Q: What does LDA give for Sr2TaPbO6 (P4/mmm) (at 5 GPa)?
A: The volume is 14 Å³/atom.

Q: What does PBEsol give for Hf2ZrGeO8 (P2/m) ((001) biaxial strain, ε = -1%)?
A: The volume is 12 Å³/atom.

Q: What does PBEsol give for TaNbN2 (Pm) (uniaxially strained by +2% along [100])?
A: The volume is 11 Å³/atom.

Q: What does r2SCAN give for Al4P3As (P-4m2)?
A: The volume is 21 Å³/atom.